DFT results

Within rev-vdW-DF2, Si₂H₆ adsorbed on Ni/Si-terminated NiSi(111) precovered with 1.9 Me-amd per nm² (1.54 nm² cell, Me-amd: N,N'-dimethylacetamidinate) (remark: an adsorbed state may be short-lived; the search may have missed a lower arrangement of the layer) is found to have a max. Si-H bond length (adsorbate) of 1.50 Å and an intramolecular Si–Si bond length of the adsorbed species of 2.34 Å.